Formula & Symmetry & System & Theory & Result \\
\hline
Al$_2$ZnSe$_2$S$_2$(100) surface & No. 5 & - & r²SCAN+rVV10 & surface energy 0.74 J/m² \\
magnesium zinc nitride (Mg$_8$ZnN$_6$) & No. 2 & - & r2SCAN & theoretical density 3.05 g/cm³; energy relative to competing phases 78 meV/atom; cohesive energy E$_c$ 3.69 eV atom⁻¹ \\
V-Tc compound V$_8$Tc & No. 139 & - & r2SCAN & total magnetic moment per atom 0.00 μB per atom \\
thallium tin sulfide (TlSn$_4$S$_8$) & No. 12 & - & r²SCAN+rVV10 & cell volume per atom 27.9 Å³ per atom \\
calcium neodymium niobium oxide (Ca$_2$NdNbO$_6$) & No. 7 & - & HSE06 & theoretical density 5.13 g/cm³; energy relative to competing phases -4 meV/atom \\
copper niobium telluride (CuNb$_2$Te$_4$) & No. 11 & - & r²SCAN+rVV10 & theoretical density 7.27 g/cm³; energy relative to competing phases 27 meV/atom; cohesive energy E$_c$ 4.40 eV atom⁻¹; total DOS at the Fermi energy 0.45 per eV per atom \\
barium iridium oxide (Ba$_2$IrO$_5$) & No. 62 & - & r2SCAN & rigidity modulus 48 GPa; Young's modulus of elasticity 123 GPa \\
K-Ag-In compound KAg$_2$In$_3$ & No. 191 & - & r2SCAN & rigidity modulus 22 GPa; Young's modulus of elasticity 56 GPa \\
Ti-In compound TiIn & No. 123 & - & r²SCAN+rVV10 & rigidity modulus 62 GPa; Young's modulus of elasticity 153 GPa \\
zirconium copper silicide (Zr$_3$Cu$_4$Si$_6$) & No. 139 & H$_{\mathrm{i}}$ & r2SCAN & change in total cell magnetisation on addition of one hydrogen atom 0.00 Bohr magnetons \\
Sr-Cu-Al compound SrCu$_3$Al$_5$ & No. 62 & - & r2SCAN & ΔE$_f$ -0.29 eV atom⁻¹ \\
Sn$_8$Mg$_{16}$Ge$_8$P$_{31}$N & No. 1 & - & r²SCANh & total magnetic moment per atom 0.00 μB per atom \\
chalcopyrite SnBeAs$_2$ & No. 122 & - & HSE06 & theoretical minimum direct band gap 1.54 eV \\
Ti$_2$CSe & No. 194 & - & r²SCAN, for its lowest face & E$_{surf}$ 1.20 J/m²; work function Φ 4.97 eV \\
CdHg$_2$Te$_2$Se & No. 44 & - & r²SCAN+rVV10 & bulk modulus 46 GPa \\
BiAl(BO3)2 & R-3 & - & HSEsol & theoretical bandgap 5.56 eV \\
A15 IrCr$_3$(310) surface & - & - & r2SCAN & surface energy 2.50 J/m² \\
zinc tungsten nitride (ZnWN$_2$) & No. 186 & (0001) surface plane & r²SCAN+rVV10 & surface energy 2.32 J/m² \\
strontium bismuth telluride (SrBi$_2$Te$_4$) & No. 166 & (0001) surface plane & HSE06, as a correction to r²SCAN+rVV10 & ionization energy I from DFT-HSE06 5.24 eV; electron affinity χ of the lowest-energy surface calculated with HSE06 4.28 eV \\
Mg-Ag-Cd compound MgAg$_2$Cd$_2$ & No. 12 & (11$\bar{2}$) surface plane & r2SCAN & r2SCAN molecular adsorption energy of CO$_2$ -0.57 eV \\
Y3Al & Pm-3m & (111) surface & r2SCAN & r2SCAN molecular adsorption energy of NH$_3$ -0.91 eV \\
manganese germanide (Mn$_{12}$Ge$_5$) & No. 155 & - & r2SCAN & rigidity modulus 41 GPa; Young's modulus of elasticity 103 GPa \\
hafnium iron nitride (Hf$_3$FeN) & No. 63 & - & r2SCAN & cell volume per atom 15.6 Å³ per atom \\
scandium phosphide (ScP$_5$) & No. 11 & (100) surface plane, atoms: as cut, against: InP & band alignment in G0W0 (on r²SCAN's bands) & quasiparticle ionisation energy (IE) from G_0W_0 3.06 eV; electron affinity from one-shot GW 2.44 eV; electron injection barrier from InP (G0W0) 2.10 eV; E$_v$(InP) − E$_v$ at the G0W0 level -2.93 eV; limiting energy barrier from InP calculated with one-shot GW -2.93 eV \\
palladium silver sulfide (Pd$_3$Ag$_2$S) & No. 213 & - & r2SCAN & ΔE$_f$ -0.23 eV atom⁻¹ \\
La-Pd compound LaPd$_{12}$ & No. 139 & - & r2SCAN & total magnetic moment per atom 0.00 μB per atom \\
indium aluminum nitride (In$_2$AlN$_3$) & No. 36 & (010) surface plane & r²SCAN+rVV10 & surface energy 1.92 J/m² \\
zirconium iron phosphide (ZrFeP) & No. 62 & - & r2SCAN & rigidity modulus 102 GPa; Young's modulus of elasticity 252 GPa \\
calcium rhodium oxide (CaRh$_2$O$_4$) & No. 62 & - & a learned potential, on slabs that it relaxed and DFT didn't & ⟨γ⟩_Wulff (MLIP-relaxed slabs, not DFT-relaxed) 2.17 J/m²; Wulff area fraction of the main facet family from slabs relaxed with a machine-learning potential but not with DFT 20 %; equilibrium morphology flatness from MLFF-optimised slabs without DFT re-optimisation 1.04; elongation of the Wulff construction from slabs optimized with a machine learning interatomic potential but not with DFT 1.06; Wulff shape sphericity (MLIP-relaxed slabs, no DFT relaxation) 0.951 \\
NiSrTeO$_6$ & No. 149 & - & r²SCAN+U & ΔE$_f$ -1.66 eV atom⁻¹ \\
MgGa2SnN4 & I-42m & - & r2SCAN & ion-clamped dielectric constant (r²SCAN) 5.74 \\
RhCo$_8$Ge$_8$Te$_7$ & No. 1 & - & r2SCAN & total magnetic moment per atom 0.00 μB per atom \\